Computed values

DFT (LDA) predicts that polar orthorhombic (Pca21) Hf0.5Zr0.5O2 with Ho on 12.5% of the cation sites and compensating vacancies on 3.12% of the O sites (stress-free, one quasi-random Hf14Zr14Ho4O62 cell, single domain, axis 1 the long one and 3 along the polarization as counted from fluorite) (remark: not checked against measurements) has a piezoelectric constant e31 of 0.54 C/m², a piezoelectric constant e32 of -1.06 C/m², a piezoelectric constant e15 of 0.30 C/m² and a piezoelectric constant e24 of 0.93 C/m². DFT (LDA) predicts that ZrO$_2$:Nd (Pca2₁, 6.25% cation-site substitution, 1.56% of O sites vacant for charge balance) (coherently strained (111) film, -2% biaxial, disorder represented by one Zr$_{30}$Nd$_2$O$_{63}$ quasirandom cell, single ferroelectric domain, 1-axis long, 3-axis parallel to the fluorite-referenced polarization) (remark: not checked against measurements) has a piezoelectric constant e31 of 5.85 C/m², a piezoelectric constant e32 of -1.76 C/m², a piezoelectric constant e15 of 0.41 C/m² and a piezoelectric constant e24 of 1.26 C/m².